crystal & symmetry & functional & result \\
\hline
Ca₄SmO₁₀B₃ & Cm, monoclinic & r2SCAN & B_0 107 GPa \\
U2V2O11 & P21/c & r2SCAN & electron effective mass 3.00 m₀ \\